Computed values

hafnium-alloyed rutile TiO2 containing 1 Hf in place of Ti per 8 formula units, (101) film clamped to the lattice of SnO2, space group P1, the ideal rutile cell's axes; PBEsol on r2SCAN+rVV10 geometries (remark: this method missed its lab check; for one orientation of the dopants); aa component of the electronic dielectric tensor: 6.22; ε^∞_bb: 6.19; optical permittivity ε∞ along c: 7.86
anatase TiO2:Mg,Ta (2 Mg and 4 Ta at Ti sites, 12-formula-unit cell), lowest arrangement found, stress-free, space group P-1, the ideal anatase cell's axes a ≤ b; DFT (LDA) (remark: the same calculation in PBEsol on the r2SCAN+rVV10 structure missed its lab check); aa component of the electronic dielectric tensor: 5.65; ε^∞_bb: 5.62; optical permittivity ε∞ along c: 5.19
rutile TiO2 with 2 Y for Ti and 2 Cl for O in 8 formula units, lowest arrangement found, stress-free, space group Imma, the ideal rutile cell's axes a ≤ b; DFT (LDA) (remark: the same calculation in PBEsol on the r2SCAN+rVV10 structure missed its lab check); aa component of the electronic dielectric tensor: 6.11; ε^∞_bb: 6.11; optical permittivity ε∞ along c: 6.54
Ruddlesden-Popper form of Ca4Ti3O10, stress-free, space group P21/c, the ideal Ruddlesden-Popper cell's axes a ≤ b; PBEsol on r2SCAN+rVV10 geometries (remark: this method missed its lab check; the Ruddlesden-Popper cell can't hold tilts that may lower it); aa component of the electronic dielectric tensor: 5.71; ε^∞_bb: 5.71; optical permittivity ε∞ along c: 5.51